Simulation summary

Q: What does GW (G₀W₀@PBE) give for In2GaP3 (I-4m2) (-1% biaxial strain in the (001) plane)?
A: The theoretical band gap Eg is 1.53 eV.

Task: estimate the PBE result for PdCo2NiO4 (P2/m) (biaxial ε∥ = -0.75%, (100) plane) (remark: doubtful).
Answer: mean density of states in a window of roughly ±0.2 eV centred on EF 0.279 states/eV per atom